Crystal, System, Functional, "Distance from the Al atom to its nearest neighbour, N (charge +1) [Å]", Displacement of the Al atom from the lattice site (charge +1) [Å], "Distance from the Al atom to its nearest neighbour, N (charge 0) [Å]", Displacement of the Al atom from the lattice site (charge 0) [Å], "Distance from the Al atom to its nearest neighbour, N (charge -2) [Å]", Displacement of the Al atom from the lattice site (charge -2) [Å]
hexagonal boron nitride, point defect Al_{B}, DD-RSH-CAM, 1.74, 1.02, 1.74, 0.89, 1.82, 0.90